Calculated properties

With DFT (r2SCAN), we obtain for BaIrO$_{6}$Si (space group P312, no. 149) a mean density of states in a window of roughly ±0.2 eV centred on E$_{F}$ of 0.197 states/eV per atom, a spin polarization P close to the Fermi level of 64.06 % and a largest local magnetic moment (spin contribution) of 1.266 Bohr magnetons.